DFT results

LAK on r2SCAN geometries gives an O atom (bonded to 2 Ga and 1 Zn; to 1 In, 2 Ga and 1 Zn without the defect; 2.46 Å from the defect) at an O vacancy (charge 0; the missing O was bonded to 2 Ga and 2 Zn; nearest metals Ga at 1.5 Å, Zn at 1.8 Å, Zn at 1.9 Å, Ga at 2.4 Å and Zn at 3.5 Å) in a-InGaZnO4 (cooling rate 3 K/ps) (remark: such values missed their lab check; a learned potential made the glass) an oxygen-17 quadrupolar coupling C_Q of 4.67 MHz.